HfO2 (polar orthorhombic Pca2₁) doped with Nd on 12.5% of the cation sublattice and charge-balanced by vacancies on 3.12% of O sites, no applied stress, random alloy modelled by one Hf28Nd4O62 SQS, single-domain, axis convention: 1 the longest axis, 3 parallel to P on the fluorite-referenced branch | HSE06 (remark: not checked against measurements; the polar phase is strongly distorted) | elastic constant C44 76 GPa | elastic constant C55 59 GPa | elastic constant C66 83 GPa
Pca2₁ Hf0.5Zr0.5O2 with 6.25% Si on the cation sites, single-domain (001) epitaxial film at -2% in-plane biaxial strain, single Hf15Zr15Si2O64 SQS, 1 ∥ long axis, 3 ∥ polarization defined relative to the fluorite phase | LDA (remark: not checked against measurements) | elastic constant C44 86 GPa | elastic constant C55 81 GPa | elastic constant C66 131 GPa
Pca2₁ Hf0.5Zr0.5O2 with 3.12% Ce on the cation sites, no applied stress, random alloy modelled by one Zr16Hf15CeO64 SQS, single-domain, axis convention: 1 the longest axis, 3 parallel to P on the fluorite-referenced branch | LDA (remark: not checked against measurements) | elastic constant C44 90 GPa | elastic constant C55 95 GPa | elastic constant C66 133 GPa
lanthanum- and silicon-doped Pca2_1 Hf0.5Zr0.5O2 with the two dopants on 12.5% and 6.25% of the cation sites respectively and 3.12% of the O sites vacant for charge compensation, no applied stress, random alloy modelled by one Hf13Zr13La4Si2O62 SQS, single-domain, axis convention: 1 the longest axis, 3 parallel to P on the fluorite-referenced branch | HSE06 (remark: not checked against measurements; the polar phase is strongly distorted) | elastic constant C44 57 GPa | elastic constant C55 47 GPa | elastic constant C66 54 GPa
Pca2₁ ZrO2 with 6.25% Ti on the cation sites, single-domain (111) epitaxial film at -1% in-plane biaxial strain, single Zr30Ti2O64 SQS, 1 ∥ long axis, 3 ∥ polarization defined relative to the fluorite phase | GGA-PBEsol (remark: not checked against measurements) | elastic constant C44 81 GPa | elastic constant C55 85 GPa | elastic constant C66 123 GPa
polar orthorhombic (Pca21) ZrO2 with Sc on 12.5% of the cation sites and Nb on 12.5% of the cation sites, no applied stress, random alloy modelled by one Zr24Sc4Nb4O64 SQS, single-domain, axis convention: 1 the longest axis, 3 parallel to P on the fluorite-referenced branch | r²SCAN (remark: not checked against measurements) | elastic constant C44 82 GPa | elastic constant C55 75 GPa | elastic constant C66 114 GPa
polar o-Hf0.5Zr0.5O2 co-doped with cation-site La (3.12%) and anion-site F (1.56%), no applied stress, random alloy modelled by one Zr16Hf15LaO63F SQS, single-domain, axis convention: 1 the longest axis, 3 parallel to P on the fluorite-referenced branch | r2SCAN+rVV10 (remark: not checked against measurements) | elastic constant C44 90 GPa | elastic constant C55 89 GPa | elastic constant C66 126 GPa
Hf0.5Zr0.5O2 (polar orthorhombic Pca2₁) doped with Gd on 6.25% of the cation sublattice and charge-balanced by vacancies on 1.56% of O sites, single-domain (001) epitaxial film at -1% in-plane biaxial strain, single Hf15Zr15Gd2O63 SQS, 1 ∥ long axis, 3 ∥ polarization defined relative to the fluorite phase | LDA (remark: not checked against measurements) | elastic constant C44 86 GPa | elastic constant C55 88 GPa | elastic constant C66 127 GPa